Calculated properties

crystal  space group  case  method  result
TaSi  Cmmm  -  GGA-PBEsol  density of states within about 0.2 eV of the Fermi level 0.410 states/eV per atom; mean Fermi velocity 8.327 10⁵ m/s
Bi4Sb2Te5Se  P3m1  -  SevenNet-0+D3(BJ) (machine-learned potential)  elastic constant C44 17.91 GPa
InGa2AlP4  Pm  -1% uniaxial strain along [001]  DFT-LDA  calculated smallest direct gap 1.119 eV
RbSn2PCl6  P4/mmm  +2.4% biaxial strain in the (100) plane  GGA-PBE  calculated band gap 0.00 eV
1T-HfSe2  P-3m1  (0001)-plane biaxial strain: -3%  MACE-MPA-0+D3(BJ) (machine-learned potential)  lowest optical phonon at the zone centre (negative if imaginary) 133.3 cm⁻¹
Nb2MnO6  P4_2/mnm  +0.8% uniaxial strain parallel to [110]  GGA-PBEsol  largest spin moment on one atom 3.853 μB; energy relative to the unstrained cell 0.627 meV/atom; uniaxial stress, positive in tension 2.288 GPa
ordered Ta0.5Nb0.5N  P-6m2  under 12 GPa  GGA-PBEsol  change in volume -3.130 %
LiRuCd2  Fm-3m  -  PET-OMat-S (machine-learned potential)  formation energy 0.08 eV per atom